Simulation summary

r²SCAN+U+rVV10 shifted to the HSE06 gap predicts that RbCu$_2$MnCl$_8$ (rubidium copper manganese chloride) in P$\bar{1}$ has a calculated onset above band gap of 0.11 eV, an onset of direct absorption at 10 per μm of 2.47 eV, a direct absorption at 589 nm of 2.2 per μm and an efficiency of an ideal solar cell 0.5 μm thick by direct absorption of 25.2 %.